Compound & Space group & Case & Functional & Remark & Result \\
\hline
the gas-phase reaction CoCp(C2H4)2 + NH3 → Co(NH2)(C2H4)2 + CpH & - & - & ωB97M-V & not checked against measurements; spin-contaminated; the products need a change of spin; the barrier from the reactants' complex may be much higher & enthalpy of activation, ΔH‡, at T = 298 K for a single step, with separated reactants as the zero of enthalpy 184.7 kJ mol⁻¹; ΔG‡ (298 K, 1 bar), one step, relative to separated reactants 222 kJ mol⁻¹; ΔG‡ (500 K, 1 bar), one step, relative to separated reactants 249 kJ mol⁻¹; ΔG‡ (700 K, 1 bar), one step, relative to separated reactants 274 kJ mol⁻¹; ΔS_act at 298 K, 1 bar (one step, reactants at infinite separation) -125 J/(mol K) \\
OSG (SiCOH) with one methyl group per Si atom (modeled as Si22C22O33H66) & - & reaction Si-CH3 + H2 → Si-H + CH4 of one molecule with one Si-CH3 bond, one bond chosen for product stability, 1.85 Å long, coordination 3 O + 1 C at the attacked Si and 3 H + 1 Si at the leaving C, angles to the bond at that C 110°, 110°, 113° & transition-state theory on r2SCAN+rVV10 & not checked against measurements; the glass is a bond-switching model; other bonds change too; no tunnelling or back reaction & lg A at 25 °C (prefactor A in s⁻¹, incl. ZPVE contribution) 11.1; log10(k/s⁻¹) at 400 °C, with the molecule already next to the bond -11.6; log10 of the reaction rate per bond in s⁻¹ at 400 °C, in equilibrium with the gas at 1 bar -17.1; lg A at 400 °C (prefactor A in s⁻¹, incl. ZPVE contribution) 11.1; log10(k/s⁻¹) at 900 °C, with the molecule already next to the bond -2.1; log10 of the reaction rate per bond in s⁻¹ at 900 °C, in equilibrium with the gas at 1 bar -7.1 \\
Al(C2H5)I2* → AlI2* + C2H5* on the Al-terminated γ-TiAl (110) surface & - & - & rev-vdW-DF2 & this method missed its lab check; the saddle has no imaginary mode on a rigid slab & ETS − EIS, with the adsorbed reactant as initial state 0.24 eV; transition-state energy referenced to the vapor-phase reactant -1.73 eV \\
the aqueous cleavage of the In-O bond of [In(OH)3-OSi(OH)3]⁻ (a cluster model of a silicate of In) by OH⁻ & - & 3 further explicit waters, etchant at 1 mol/L, hydrolysis & r2SCAN-D4/SMD//B3LYP-D4 & this method missed its lab check; the change with temperature is unreliable; continuum solvation is poor at so high a charge; the metal has fewer neighbors than in many solids, so may react far more easily than its film; the metal may hold too few waters; ωB97M-V's barriers on metals are below measured ones; forms with a further bridge, which can be much lower, were left out & common logarithm of the transition-state theory (TST) rate per bond per second in 1 molar etchant at 80 °C 7.2 \\
Ti_Al in RuAl(110) (Al/Ru-terminated, site depth 2.1 Å) & - & - & rev-vdW-DF2 & this method missed its lab check on pure metals & E_sub (Ti replacing Al, solid Ti and Al as references) -0.67 eV; E_seg (vs. equivalent site 4.2 Å deep, negative when this site is preferred) -0.04 eV \\
a-InGaZnO (In:Ga:Zn = 5:1:6) & - & Ga atom (neighbours O at 1.81, 1.87, 1.93 and 1.98 Å; H at 1.83 Å; nearest metal In at 3.01 Å; 1.83 Å from the defect) at an O vacancy holding one H (charge +1; as H on metal; the missing O was bonded to 1 In, 1 Ga and 2 Zn; nearest metals Ga at 1.8 Å, Zn at 2.0 Å, In at 2.1 Å, Zn at 2.7 Å and Zn at 3.0 Å) & HSE06 on r2SCAN geometries & such values missed their lab check; a learned potential made the glass & ⁷¹Ga quadrupole coupling constant (C_Q) 16.3 MHz; quadrupolar asymmetry parameter ηQ 0.75 \\
clean W(110) & - & reaction [CH3S]* + HfCp(NMe2)3 → NMe2* + [CH3S]Hf(C5H5)(NMe2)2 (HfCp(NMe2)3 = (cyclopentadienyl)tris(dimethylamido)hafnium) at a full inhibitor layer of methanethiol (bound by MeSH → CH3S* + ½ H2; 8.1 per nm²), less one molecule per cell,, A = 1.48 nm², P = 10 Pa & transition-state theory on optB88-vdW//r2SCAN+rVV10 & not checked against measurements; from a constrained structure, not a true saddle; the final products' energy is unknown; the reference layer relaxed to a lower form; with estimated vibrations & log₁₀ of the net reaction rate per surface site (s⁻¹) at 150 °C, side reactions ignored -61.9; log₁₀ of the net reaction rate per surface site (s⁻¹) at 250 °C, side reactions ignored -51.4; log₁₀ of the net reaction rate per surface site (s⁻¹) at 350 °C, side reactions ignored -44.3 \\
amorphous Al2O3 with 7.2 OH per 100 Å² of surface & - & reaction O-H* + MoOCl4 → O-MoOCl3* + HCl at a full inhibitor layer of aniline (bound by aniline + OH* → C6H6N* + H2O; 4.5 per nm²), 1.11 nm² supercell & r2SCAN+rVV10 & not checked against measurements; one patch of a glass that a learned potential made; the slab has a lower form & energy of the separated products relative to the separated reactants 1.99 eV \\
the gas-phase dissociative ionization e⁻ + AlMe3(NH3) → AlMe2(NH3)⁺ + CH3 + 2 e⁻ & - & - & r2SCAN-D4//ωB97X-D3(BJ) & not checked against measurements & thermodynamic energy threshold E_thr at 0 K 8.38 eV \\
alpha-gallium(III) oxide & R-3c & Mg atom occupying a Ga lattice site (MgGa), charge state -1 & HSE06 & - & Mg–O interatomic distance (3 closest O neighbours) 2.00 Å; Mg–O bond-stretching force constant (3 nearest O neighbours) 4.6 eV/Å²; d(Mg–O) for the 4th–6th nearest O atoms 2.12 Å; Mg–O stretching force constant for the 4th to 6th nearest O atoms 1.2 eV/Å² \\
a-InGaZnO (In:Ga:Zn = 1:1:4) & - & O atom (neighbours Zn at 1.96 Å (which has 4 O), Zn at 2.01 Å (4 O), In at 2.10 Å (5 O), In at 2.23 Å (5 O); 2.5 Å from the defect) at interstitial H (charge 0; as H on metal; nearest metals Zn at 1.8 Å, Zn at 2.0 Å, In at 2.4 Å, Zn at 2.6 Å and In at 3.0 Å) & HSE06 on r2SCAN geometries & a learned potential made the glass; the structure isn't a minimum in HSE06; this form is never the stable one in HSE06 & spin-up minus spin-down s-electron count in the atomic PAW sphere 0.003 electrons; on-site p spin magnetisation within the PAW radius 0.058 electrons \\
P21/c HfO2 with 3.12% of the cations replaced by Mg, charge-balanced by O vacancies at 1.56% site concentration & - & in-plane lattice fixed to the polar phase's (001) plane at -3% biaxial strain, most stable orientation of this phase, one Hf31MgO63 special quasirandom structure & PBEsol & not checked against measurements & smallest of the three pseudocubic lattice parameters 4.865 Å; intermediate pseudocubic lattice constant 5.064 Å; longest pseudocubic lattice constant 5.391 Å \\
gas-phase dissociative ionization e⁻ + GeCl4(NMe3) → GeCl4⁺ + NMe3 + 2 e⁻ & - & - & PBE0-D3(BJ)//ωB97X-D3(BJ) & not checked against measurements & thermodynamic energy threshold E_thr at 0 K 11.38 eV \\
4H-SiC & P63mc & Ir on Si's site, on the hexagonal site of Si, net spin 1 μB at charge 0 and 2 μB at charge -1 & r2SCAN & such barriers missed their lab check, and real ones can be far lower & Marcus-theory energy barrier to electron capture, initial charge 0 0.12 eV \\
Ge-Si bond oxidation by H2O2 + H3O⁺ (aqueous, Ge(SiH3)(OH)2-SiH3 cluster as a model for SiGe) & - & nonconcerted oxidation, 3 additional explicit H₂O, 1 M preformed etchant complex & ωB97M-V/SMD//B3LYP-D4 & this method missed its lab check; in ωB97M-V/SMD it lies below a neighboring minimum, so is no barrier from that side & Gibbs free energy of the first transition state (Si-O bond formation and 2 H transfers) relative to the separated reactants at 25 °C 70.0 kJ mol⁻¹ \\
fcc Cu(111) / 1 atomic plane of bcc W(110) / fcc Cu(111) junction & - & stacking sequence from the bottom, 9:7:9 surface-cell match, coherency strain at most 1.7%, relative azimuthal rotation of close-packed rows between neighbours 7° then 7°, untwinned leads of identical orientation & PBEsol & the same calculation in r2SCAN missed its lab check; an idealized interface & work of adhesion Wad at the W/upper Cu interface 4.33 J/m^2 \\
B2 RuSc & - & relaxed using the r2SCAN functional & PBEsol & - & ballistic conductance per unit area across the (001) plane 1.10 ×10¹⁵ S/m²; ballistic conductance per unit area across the (110) plane 1.23 ×10¹⁵ S/m²; ballistic conductance per unit area across the (111) plane 1.27 ×10¹⁵ S/m² \\
initially bare cubic TaN(100), after replacing 1.3 N per nm² by O & - & 0.77 nm² cell & r2SCAN+rVV10 & a rebuilt layer, which a real surface needn't reach; r2SCAN+rVV10's magnetism here may be an artefact; the starting surface has a lower form & φ 3.94 eV; work function change relative to the unmodified surface 0.82 eV \\
gas-phase reaction e + CHF2O → CHF2 + O⁺ + 2e & - & parent molecule: difluoromethoxy radical & ωB97M-V//ωB97X-D3(BJ) & not checked against measurements; unsure, as CCSD(T) disagrees & thermodynamic energy threshold E_thr at 0 K 18.12 eV \\
amorphous silicon nitride with excess silicon and 13 at.% incorporated H (SiN:H, simulated as Si52N56H16) & - & reaction Si-H + H2O → Si-OH + H2 of one molecule with one Si-H bond, at one 1.48 Å bond picked as typical, with the attacked Si bonded to 1 H, 2 N and 1 Si, and the leaving H to 1 Si & transition-state theory on r2SCAN+rVV10 & not checked against measurements; the glass is a bond-switching model; no tunnelling or back reaction & lg A at 25 °C (prefactor A in s⁻¹, incl. ZPVE contribution) 14.2; log10(k/s⁻¹) at 400 °C, with the molecule already next to the bond 1.9; log10 of the reaction rate per bond in s⁻¹ at 400 °C, in equilibrium with the gas at 1 bar -4.7; lg A at 400 °C (prefactor A in s⁻¹, incl. ZPVE contribution) 12.9; log10(k/s⁻¹) at 900 °C, with the molecule already next to the bond 6.2; log10 of the reaction rate per bond in s⁻¹ at 900 °C, in equilibrium with the gas at 1 bar -0.5 \\
bare Pt(111) & - & reaction Mo(MeCp)(CO)2(NO) → C8H6MoNO3* + H* (by C-H scission; Mo(MeCp)(CO)2(NO) = dicarbonyl(methylcyclopentadienyl)(nitrosyl)molybdenum), 1.07 nm² cell & rev-vdW-DF2//r2SCAN+rVV10 & not checked against measurements; its electronic state is in doubt & reaction energy to the adsorbed products, relative to the separated reactants -2.40 eV \\
amorphous InGaZnO4 cooled from the melt at 3 K/ps & - & Zn atom (bonded to 4 O; 3.16 Å from the defect) at an O vacancy holding one H (charge +1; as H on metal; the missing O was bonded to 2 Ga and 1 Zn; nearest metals Ga at 1.8 Å, Ga at 2.0 Å, Zn at 2.7 Å, Zn at 2.9 Å and Zn at 3.2 Å) & HSE06 on r2SCAN geometries & such values missed their lab check; a learned potential made the glass & QCC C_Q for Zn-67 -19.5 MHz \\
amorphous In-Ga-O with In:Ga = 1:1 & - & O atom (bonded to 1 In and 3 Ga at 1.88 to 2.15 Å), quenched sample no. 1, free of defects & HSE06 on r2SCAN geometries & such values missed their lab check; a learned potential made the glass & ¹⁷O quadrupolar coupling constant C_Q -2.63 MHz \\
α-silicon nitride & - & Al at an interstitial site (Al_i) & DD-RSH-CAM & the guest may have taken a host atom's site & dNN(Al–N) at q = +1 1.80 Å; dNN(Al–N) at q = 0 1.81 Å; dNN(Al–N) at q = -1 1.81 Å \\
Yb-substituted polar orthorhombic ZrO2 with Yb on 6.25% of cation sites and 1.56% of the O sites vacant to compensate it & - & σ = 0, one Zr30Yb2O63 SQS supercell, coherent polarization reversal with polar/spacer layer exchange & HSE06 on r2SCAN+rVV10 geometries & 4f levels left out & calculated bandgap (at the transition state) 5.18 eV \\
clean Cu(111) & - & C atom (bonded to H and 2 C, and to Cu of the surface) of intact adsorbed hexafluoroacetylacetone (enol), surface concentration Γ = 1.14 nm⁻² & RPBE ΔSCF on r2SCAN+rVV10 geometries & not checked against measurements & core-level C 1s binding-energy shift (relative to C bonded to H and 2 C in gaseous Hhfac, after adding the adsorbate-free surface's work function) -2.76 eV \\
cobalt disilicide & Fm-3m & vacant Co site (VCo) & r2SCAN + dilute-defect thermodynamics & this method missed its lab check on diffusion in compounds & effective formation energy at 300 °C in the stoichiometric crystal 0.82 eV; effective defect formation energy E_f,eff from the local Arrhenius slope of concentration at 300 °C, off-stoichiometric with 0.2 at.% excess Co 1.44 eV; effective defect formation energy E_f,eff from the local Arrhenius slope of concentration at 300 °C, off-stoichiometric with 0.2 at.% excess Si 0.43 eV \\
shorted capacitor of polar (Pca21) Hf0.5Zr0.5O2 (001) on W(110) and under Mo(110) & - & 8 cation planes thick, ordered alloy, bcc W and bcc Mo strained to fit the film, abrupt single-domain model, polarization counted from cubic fluorite, polarized away from the top interface, planes counted from the interface that the polarization points away from & r2SCAN+rVV10 & not checked against measurements & layer-averaged cation Bader charge (cation layer 7) 2.66 e; layer-averaged cation Bader charge (cation layer 8) 2.29 e \\
bare Ir(111) & - & surface Ir atom (bonded to 9 Ir, and to O of the adsorbate; 0.1 Å above the adsorbate-free surface's top heavy atom; one of 2 alike) beside the adsorbed product of the step H2O → OH* + H* (H2O dissociates at a bond to H), coverage 0.98 per nm² & RPBE ΔSCF on r2SCAN+rVV10 geometries & the product may have lower forms & Ir 4f7/2 binding energy (referenced to the Fermi level, calibrated to one measured line) 60.59 eV; ΔBE(Ir 4f7/2) vs. the substrate peak -0.21 eV \\
the reaction Ti(CH3CH(CH3)O)* → Ti(CH3C(CH3)O)* + H* on Si-terminated C49-TiSi2(021) (axes a < c < b) & - & - & harmonic transition-state theory on RPBE//rev-vdW-DF2 & the barrier may be too low, as DFT didn't follow the whole path & log10 of the rate constant of the forward reaction in s⁻¹ at 200 °C 1.3; log10 of the rate constant of the forward reaction in s⁻¹ at 300 °C 3.3; log10 of the rate constant of the forward reaction in s⁻¹ at 400 °C 4.7; log10 of the backward rate constant in site⁻¹ s⁻¹ at 300 °C and unit coverages 8.3 \\
a-InGaZnO (In:Ga:Zn = 2:1:2) & - & H atom (of a hydroxyl; nearest O at 0.982 and 1.82 Å; its O has Zn at 2.11 Å (which has 4 O), In at 2.28 Å (5 O), In at 2.48 Å (5 O)) at interstitial H (charge +1; as a hydroxyl; nearest metals In at 2.5 Å, Zn at 2.7 Å, In at 2.8 Å, Ga at 2.9 Å and In at 3.1 Å) & HSE06 on r2SCAN geometries & such values missed their lab check, which had only other elements; a learned potential made the glass & nuclear quadrupole coupling constant C_Q of ²H 0.247 MHz; quadrupolar asymmetry parameter ηQ 0.05 \\
Mn–Ta pair (neutral atoms, isolated) & - & lowest state found, V(r)/(Z_1Z_2e²/4πε_0r) & scalar-relativistic r2SCAN & not checked against measurements & ratio of the interatomic potential to the unscreened nuclear Coulomb repulsion at 0.3 Å 0.115; ratio of the interatomic potential to the unscreened nuclear Coulomb repulsion at 0.35 Å 0.0889; ratio of the interatomic potential to the unscreened nuclear Coulomb repulsion at 0.4 Å 0.0688; ratio of the interatomic potential to the unscreened nuclear Coulomb repulsion at 0.45 Å 0.0537; ratio of the interatomic potential to the unscreened nuclear Coulomb repulsion at 0.5 Å 0.0425; ratio of the interatomic potential to the unscreened nuclear Coulomb repulsion at 0.6 Å 0.0275 \\